First-principles data

ordered Mg₀.₅Zn₀.₅Se [I4̄2d] was studied in r2SCAN, where its mass density equals 4.20 g/cm³, its E_hull (compound itself excluded from the hull) equals 14 meV atom⁻¹ and its atomization energy per atom equals 3.21 eV per atom.
Within r2SCAN+rVV10 with HSE06 band edges, 1L-MoSe₂/1L-MoS₂ is found to have a CBO (MoSe₂ relative to MoS₂) of 0.336 eV.
WS₂(0001) grown on RbH(100) was studied in r2SCAN+rVV10 with HSE06 band edges, where its VBO (WS₂ relative to RbH) equals -0.613 eV and its CBO (WS₂ relative to RbH) equals -3.01 eV.
Pd(001) in contact with CaF₂(110) was studied in r2SCAN+rVV10, where its interfacial distance equals 2.49 Å.